r2SCAN+D3(BJ) gives ordered Mg0.25Cd0.75At2 (I-42m, tetragonal) (remark: doubtful) a m_h* (harmonic average over directions) of 0.583 m0.
PBEsol predicts that BiZnO2I (I4mm, tetragonal) has a m_h* (harmonic average over directions) of 0.672 m0.
PBEsol predicts that SnCs2Cl5I (I4mm, tetragonal) has a m_h* (harmonic average over directions) of 1.020 m0, a Voigt–Reuss–Hill shear modulus of 5.89 GPa, an E_VRH of 14.92 GPa, a single-crystal elastic constant C11 of 19.24 GPa and a single-crystal elastic constant C12 of 5.65 GPa.
HISS+SOC gives ordered Lu2S2Te0.5Se0.5 (C2/m, monoclinic) (remark: doubtful) a m_h* (harmonic average over directions) of 0.708 m0.
PBEsol gives Mg2AsN3 (Cmc2_1, orthorhombic) a m_h* (harmonic average over directions) of 1.288 m0, a Voigt–Reuss–Hill shear modulus of 70.47 GPa, an E_VRH of 180.1 GPa, a Poisson's ratio (Hill) of 0.278, a longitudinal sound velocity v_l (polycrystalline) of 7.754 km/s and a v_t (polycrystal) of 4.301 km/s.
r2SCAN gives Sc8S5O7 (C2, monoclinic) (remark: doubtful) a m_h* (harmonic average over directions) of 0.832 m0.
MVS gives PbLaO2Cl (I4mm, tetragonal) a m_h* (harmonic average over directions) of 2.056 m0.
TASK predicts that KCaSb (P4/nmm) (remark: doubtful) has a m_h* (harmonic average over directions) of 2.482 m0.
MVS predicts that LiRbO (F-43m, cubic) (remark: doubtful) has a m_h* (harmonic average over directions) of 3.051 m0.
LDA gives Pb5S2Te3 (C2/m) (remark: doubtful) a m_h* (harmonic average over directions) of 0.077 m0.
mBJ predicts that KRb2Nb3O9 (P3m1) (remark: doubtful) has a m_h* (harmonic average over directions) of 2.132 m0.
PBEsol predicts that Sr2RaSe3 (P-3m1, trigonal) has a m_h* (harmonic average over directions) of 0.415 m0, a Voigt–Reuss–Hill shear modulus of 25.27 GPa, an E_VRH of 63.17 GPa, a single-crystal elastic constant C11 of 72.27 GPa and a single-crystal elastic constant C12 of 22.29 GPa.
r2SCAN gives Bi2Ga2Cs2O (C2/m, monoclinic) a m_h* (harmonic average over directions) of 0.858 m0.
PBEsol gives Zn3Ca2Se3TeS (Cm, monoclinic) a m_h* (harmonic average over directions) of 0.372 m0, a Voigt–Reuss–Hill shear modulus of 16.97 GPa, an E_VRH of 45.12 GPa, a Poisson's ratio (Hill) of 0.329 and a longitudinal sound velocity v_l (polycrystalline) of 3.849 km/s.
vdW-DF3-opt2 predicts that cesium hexafluoroiodate(V) (R-3, rhombohedral) (remark: doubtful) has a m_h* (harmonic average over directions) of 3.864 m0.
LDA predicts that Pb6ZnS2Se5 (R3m) has a m_h* (harmonic average over directions) of 0.568 m0.